Computed values

According to PBEsol, Pb substituting for Li in LiUO3 [R3c] (1 in 8) has a net spin magnetic moment per cell of 9 Bohr magnetons and a largest atomic spin magnetic moment of 0.958 Bohr magnetons.
According to HSE06, K2SnBr4 [C2/m] has a minimum atomic pair distance r_min of 2.938 Å.
At the PBEsol level, tin-site cadmium in cubic Cu4SnZn [F-43m] (substitution level 1/4) (remark: doubtful) shows a substitutional energy of 0.39 eV.
According to HSEsol, the (10-11) facet of rhombohedral IrPt2Sn4 [R-3m] (10.9 Å thick film) has a density of electronic states g(E) within roughly 0.2 eV on either side of the Fermi level of 0.374 states/eV per atom.
At the MS-B86bl level, tungsten-site copper in orthorhombic Ba2O5W [Pnma] (substitution level 1/4) shows a net spin magnetic moment per cell of 1 Bohr magnetons and a largest atomic spin magnetic moment of 0.578 Bohr magnetons.
At the MS1 level, a neutral N vacancy (site 4 of 8) in ScGaAl6N8 [Pm] (32-atom cell, from the pure elements) (remark: doubtful: it includes the strain energy of another functional's geometry) shows a formation energy E_f of 4.40 eV.
According to MACE-MPA-0 (machine-learned potential), tetragonal Ga3NbZr4 [I4/mcm] has a formation energy per atom of -0.53 eV atom⁻¹.
At the HSE06 level, monoclinic AlMg2NaS3Se [Cm] shows a cell volume per atom of 23.5 Å³ per atom.